First-principles data

Formula & System & Method & Remark & Result \\
\hline
Mn at the Ir(111)/TiN(111) coincidence interface with N-terminated TiN & solute coverage 1 atom per 1.02 nm², 16:13 coincidence cell, 13.9° rotation, TiN strained 0.8% and 0.8% & RPBE & the same calculation in r2SCAN missed its lab check; an idealized interface, with no sites tried inside the TiN & change in Griffith work of interfacial separation per solute atom (Rice-Wang, negative if embrittling), solute on the iridium fracture surface -0.73 eV \\
Ru replacing Si at the Ti-terminated TiN(111)/C54 TiSi2(001) coincidence interface & area per solute 1.38 nm², commensurate at 7:19 surface cells, twist angle of 4.2°, in-plane strains of -3.1% and -3.6% in TiN, lattice axes labelled a < b < c & RPBE & the same calculation in r2SCAN missed its lab check; an idealized interface, with no sites tried inside the TiN; may depend strongly on the coverage; the host has moments that may be an artifact; the interface was relaxed in a higher electronic state; the conductor would break within itself first & effect of solute on work of separation, per solute atom, Rice-Wang (positive = cohesion-enhancing, negative = embrittling), TiN-side fracture surface carrying the solute 1.23 eV \\